Simulation summary

Calculations on adsorbed NH2 on tetragonal WSi2(112) (Si termination, 7.2 N/nm² preadsorbed) (A = 1.24 nm²) with RPBE//rev-vdW-DF2 (remark: the same calculation in rev-vdW-DF2 missed its lab check on clean surfaces; the surface itself rearranges) yield a formation energy referenced to gas-phase NH3 and H2 of -0.81 eV and a shift in adsorption energy vs. the clean surface (positive if weaker) of -0.04 eV.
Calculations on interstitial H near the interface of amorphous HfO2 on monolayer WS2 (0.4 Å into the monolayer WS2 from interface 1, bonded to 1 O at charge +1, bonded to 1 Hf at charge -1, Fermi level at the VBM of monolayer WS2, against H2 molecules) with HSE06+D3(BJ) (remark: one site in one model; not checked against measurements) yield an E^f (q = +1) of -2.22 eV and an E^f (q = 0) of 1.75 eV.
Calculations on interstitial F in amorphous In-Zn oxide (In:Zn = 1:3) (at a site where it rests at charge -1 as a fluoride ion, with F bonded to Zn at 2.03 Å, Zn at 2.05 Å, Fermi level at the conduction band minimum, against ½F2) with HISS (remark: a learned potential made the glass; not checked against measurements; one site in one model) yield a defect formation energy E^f[X^q] for q = -1 of -3.54 eV.
With DFT-r2SCAN, we obtain for H at an interstitial site in amorphous Sn-Zn oxide (Sn:Zn = 1:1 at. ratio) (site-averaged, E_F at the CBM, relative to ½H2) (remark: a learned potential made the glass; not checked against measurements) a defect formation energy E^f[X^q] for q = +1 of -1.06 eV and a formation energy in charge state -1 (hydride configurations only for charge -1) of 1.37 eV.
With optB88-vdW//rev-vdW-DF2, we obtain for P atom adsorbed on the Al-terminated NiAl(100) surface (remark: the same calculation in rev-vdW-DF2 missed its lab check) a formation energy referenced to gas-phase PH3 and H2 of -2.00 eV.
With HISS, we obtain for a germanium vacancy close to the interface between SiO2 and Si0.5Ge0.5(001) strained to the Si lattice constant (9.1 Å into the Si0.5Ge0.5 from interface 2, site bonded to 2 Ge + 2 Si, E_F at the Si0.5Ge0.5 VBM, vs. Ge) (remark: one site in one model; not checked against measurements) an E^f (q = +1) of 4.18 eV, an E^f (q = 0) of 4.10 eV, an E^f (q = -3) of 6.50 eV and an E^f (q = -4) of 8.14 eV.
Calculations on CHNH2(ads) on Ni2Al3(10-11) with Al termination with RPBE//rev-vdW-DF2 (remark: the same calculation in rev-vdW-DF2 missed its lab check) yield a formation energy relative to CH4(g), NH3(g) and H2(g) of 1.12 eV.
With DFT-HSE06, we obtain for O_i near the a-HfO2/a-Al2O3 interface (5.1 Å from interface 2 in a-Al2O3, bonded to 2 O for q = +2 and to 3 Al for q = -2, E_F at the VBM of a-HfO2, relative to O2 molecules) (remark: one site in one model; its depth differs with its charge; not checked against measurements) an E^f (q = +2) of -0.47 eV and an E^f (q = +1) of 0.56 eV.
Calculations on NH2 adsorbed on Rh(211) precovered with 1.7 (EtCp) per nm² (1.78 nm² cell) with r2SCAN+rVV10//rev-vdW-DF2 (remark: the same calculation in rev-vdW-DF2 missed its lab check on clean surfaces; the slab's lower magnetic state isn't used) yield a formation energy referenced to gas-phase NH3 and H2 of -0.98 eV.
Calculations on CH adsorbed on Al/Co-terminated CoAl(110) precovered with 7.7 Al(CH3) per nm² (0.91 nm² cell) with rev-vdW-DF2 (remark: this method missed its lab check on clean surfaces) yield a formation energy referenced to gas-phase CH4 and H2 of 1.62 eV and a shift in adsorption energy vs. the clean surface (positive if weaker) of 0.74 eV.
Calculations on O/Mo3Si(110) (adatom, Si-terminated surface, preadsorbed CO at 3.0 nm⁻²) (A = 1.35 nm²) with rev-vdW-DF2 (remark: this method missed its lab check on clean surfaces) yield a formation energy referenced to gas-phase H2O and H2 of -0.76 eV and a shift in adsorption energy vs. the clean surface (positive if weaker) of -0.09 eV.
Calculations on a near-interface V_C at the polar faces of 4H-SiC under nitrided SiO2 (3.2 Å into the 4H-SiC from interface 2, the C face, (000-1), of 4H-SiC against nitrided SiO2, at a site bonded to 4 Si, Fermi level at the VBM of 4H-SiC, against graphite) with DFT-r2SCAN (remark: one site in one model; not converged with the cell's size; not checked against measurements) yield an E^f (q = +2) of 1.73 eV.
Calculations on SiFI adsorbed on the Co/Si-terminated CoSi2(110) surface with r2SCAN+rVV10//rev-vdW-DF2 (remark: the same calculation in rev-vdW-DF2 missed its lab check) yield a formation energy relative to HF(g), SiH4(g), HI(g) and H2(g) of -3.09 eV.
With DFT-HSE06, we obtain for H interstitial close to the Si(001)/Al2O3 interface (0.8 Å into the amorphous Al2O3 from interface 2, the lower (001) face of Si against Al2O3, bonded to 1 O at charge +1, bonded to 1 Si at charge -1, Fermi level at the VBM of Si, against H2 molecules) (remark: one site in one model; the defect moves or rebonds away from this site; not checked against measurements) an E^f (q = 0) of 1.35 eV.
Calculations on a near-interfacial V_Si center in a SiO2-on-Si(111) stack (0.7 Å into the Si from interface 2, at a site bonded to 1 O + 3 Si, Fermi level at the VBM of Si, against Si) with DFT-r2SCAN (remark: one site in one model; not converged with the cell's size; not checked against measurements) yield an E^f (q = 0) of 3.28 eV.
With DFT-r2SCAN, we obtain for O interstitial near the interfaces of HfO2 on SiO2 on Si(001) (0.6 Å into the Si from interface 1, the upper (001) face of Si against SiO2, bonded to 2 Si at charge 0, bonded to 2 Si at charge -2, Fermi level at the VBM of Si, against O2 molecules) (remark: one site in one model; its rebonding leaves an atom further out short of a bond; not converged with the cell's size; its depth differs with its charge; not checked against measurements) an E^f (q = -1) of -1.40 eV.
Calculations on O_i near the a-Al2O3/a-InGaZn4O7 interface (4.3 Å into the amorphous InGaZn4O7 from interface 1, bonded to 1 Ga + 1 In + 2 Zn at charge 0, bonded to 2 Al + 1 In + 1 Zn at charge -2, Fermi level at the VBM of amorphous InGaZn4O7, against O2 molecules) with DFT-r2SCAN (remark: one site in one model; includes a wider rearrangement of the stack; not converged with the cell's size; its depth differs with its charge; not checked against measurements) yield an E^f (q = -2) of 2.16 eV.
Calculations on the OC(O)CC(O)O/Ir(100) adsorption system with RPBE//rev-vdW-DF2 (remark: the same calculation in rev-vdW-DF2 missed its lab check) yield a formation energy relative to H2O(g), CH4(g) and H2(g) of 6.43 eV.
Calculations on Ni(CH3NC(CH3)NCH2)(Me-amd) adsorbed on Ni/Si-terminated NiSi(010) (axes b < a < c) (Me-amd: N,N'-dimethylacetamidinate) with rev-vdW-DF2 (remark: this method missed its lab check; the surface itself rearranges) yield a formation energy taking Ni(s), CH4(g), NH3(g) and H2(g) as the reference states of 5.57 eV.
With r2SCAN+rVV10//rev-vdW-DF2, we obtain for adsorbed SiH2CH3 on tetragonal MoSi2(112) (Si termination, 12.1 O/nm² preadsorbed) (A = 1.24 nm²) (remark: the same calculation in rev-vdW-DF2 missed its lab check on clean surfaces; the surface itself rearranges; the layer has a lower arrangement that the search missed; may include a further rebuilding of the surface) a formation energy relative to CH4(g), SiH4(g) and H2(g) of 0.08 eV and a shift in adsorption energy vs. the clean surface (positive if weaker) of 0.75 eV.
Calculations on CCCC(CF)O adsorbed on Al/Cu-terminated η2-CuAl(001) (axes b < c < a) with r2SCAN+rVV10//rev-vdW-DF2 (remark: the same calculation in rev-vdW-DF2 missed its lab check; the surface itself rearranges) yield a formation energy relative to CH4(g), H2O(g), HF(g) and H2(g) of 10.24 eV.
With optB88-vdW//rev-vdW-DF2, we obtain for Hf(NH2)F adsorbed on the Hf/N-terminated HfN(100) surface (remark: the same calculation in rev-vdW-DF2 missed its lab check) a formation energy taking Hf(s), HF(g), NH3(g) and H2(g) as the reference states of -3.59 eV.
With DFT-r2SCAN, we obtain for an O vacancy near the interface of amorphous La2O3 on amorphous SiO2 (1.8 Å into the amorphous La2O3 from interface 1, at a site bonded to 4 La, Fermi level at the VBM of amorphous La2O3, against O2 molecules) (remark: one site in one model; the defect moves or rebonds away from this site; not converged with the cell's size; a lower structure may be missing; not checked against measurements) an E^f (q = +2) of -0.65 eV.
With DFT-HSE06, we obtain for N on O's site near the interface of SiO2 on the polar faces of Al0.25Ga0.75N (1.1 Å into the amorphous SiO2 from interface 1, the metal face, (0001), of Al0.25Ga0.75N against SiO2, at a site bonded to 1 Al + 1 Si, Fermi level at the VBM of Al0.25Ga0.75N, against N2 molecules and O2 molecules) (remark: one site in one model; not checked against measurements) an E^f (q = +3) of 3.34 eV, an E^f (q = +2) of 3.15 eV, an E^f (q = +1) of 3.78 eV, an E^f (q = 0) of 5.45 eV and an E^f (q = -1) of 8.09 eV.
Calculations on O at an interstitial site in amorphous Ga-Zn oxide (Ga:Zn = 1:5 at. ratio) (site where the defect resides as a peroxide in charge state 0, first O coordinated by Zn (2.02, 2.03, 2.10 Å), second O by Zn (1.96, 2.16 Å), Fermi level at the conduction band minimum, relative to ½O2) with HISS (remark: a learned potential made the glass; not checked against measurements, and a related check on crystals missed; one site in one model; a lower form exists; includes a lasting rearrangement of the glass) yield a defect formation energy E^f[X^q] for q = -2 of -2.00 eV.
Calculations on Cl on O's site in amorphous Ga-Zn oxide (Ga:Zn = 5:1) (at an O site originally bonded to Ga at 1.86 Å, Ga at 1.86 Å, Ga at 1.95 Å, Fermi level at the conduction band minimum, against ½Cl2 and ½O2) with HISS (remark: a learned potential made the glass; not checked against measurements; one site in one model; the ion has left its site, so it's more like an interstitial near a neutral vacancy) yield a defect formation energy E^f[X^q] for q = -1 of 2.05 eV.
With RPBE//rev-vdW-DF2, we obtain for CHOH on the Ru(10-15) surface at a 2,3-dimethyl-1,3-butadiene precoverage of 1.2 molecules nm⁻² (1.69 nm² cell, dmbd: 2,3-dimethylbutadiene) (remark: the same calculation in rev-vdW-DF2 missed its lab check on clean surfaces) a formation energy relative to CH4(g), H2O(g) and H2(g) of 1.44 eV.
With DFT-HSE06, we obtain for V_Ga near the interface of Si3N4 on polar Al0.25Ga0.75N surfaces (3.9 Å into the Al0.25Ga0.75N from interface 2, the N face, (000-1), of Al0.25Ga0.75N against Si3N4, at a site bonded to 4 N, Fermi level at the VBM of Al0.25Ga0.75N, against α-Ga) (remark: one site in one model; a nearby site is lower; a lower state of another sort isn't counted; a hybrid's energy for a metal is a doubtful reference; not checked against measurements) an E^f (q = -1) of 9.25 eV.
Calculations on cyclo[CH2CHCHCHCHCH] adsorbed on Pt(111) with RPBE//rev-vdW-DF2 (remark: the same calculation in rev-vdW-DF2 missed its lab check) yield a formation energy referenced to gas-phase CH4 and H2 of 6.68 eV.
With HISS, we obtain for V_Ga near the interface of pseudomorphic Al0.5Ga0.5N on GaN(0001) (4.1 Å into the Al0.5Ga0.5N from interface 1, the Ga face, (0001), of GaN against Al0.5Ga0.5N, at a site bonded to 4 N, Fermi level at the VBM of GaN, against α-Ga) (remark: one site in one model; the defect moves or rebonds away from this site; not converged with the cell's size; a hybrid's energy for a metal is a doubtful reference; not checked against measurements) an E^f (q = +4) of 4.69 eV.
With r2SCAN+rVV10, we obtain for a vacant O site near the amorphous Al2O3/monolayer MoS2 interface (site with bonds to 3 Al in the amorphous Al2O3 layer, 6.3 Å from interface 2, E_F at the top of the monolayer MoS2 valence band, with respect to O2 molecules) (remark: one site in one model; includes a wider rearrangement of the stack; not converged with the cell's size; a lower structure may be missing; not checked against measurements) an E^f (q = +2) of -0.13 eV.
With DFT-HSE06, we obtain for self-trapped holes (a peroxide at charge +2) in amorphous In-Ga oxide (In:Ga = 1:5) (localized within a few Å of an O site at the valence band maximum, originally coordinated by two Ga (1.85, 1.90 Å) and one In (2.23 Å), Fermi level at the CBM, referenced to the pristine film) (remark: a learned potential made the glass; not checked against measurements, and a related check on crystals missed; a single hole may be bound too weakly; one site in one model) a defect formation energy E^f[X^q] for q = +1 of 2.56 eV.